{"formula": "Ta3MoN2", "sg": "P3m1", "case": "-1.5% biaxial strain in the (0001) plane", "xc": "HISS+SOC", "theoretical band gap [eV]": 0.00}
{"formula": "ordered Sn0.75Ge0.25O2", "sg": "C222, orthorhombic", "xc": "DFT (r2SCAN)", "elastic Debye temperature [K]": 458.0}